With HISS, we obtain for Y8Cu3Au3Zn2 (I4/mmm) (remark: doubtful: it includes the strain energy of another functional's geometry) an Y4Au3Zn–Y4Cu3Zn mixing energy (P4/mmm endmembers as reference) of -10.60 meV atom⁻¹.

Calculations on Y8Cu5AuZn2 (I4/mmm) with BEEF-vdW (remark: doubtful: it includes the strain energy of another functional's geometry) yield an Y4Au3Zn–Y4Cu3Zn mixing energy (P4/mmm endmembers as reference) of 1.666 meV atom⁻¹.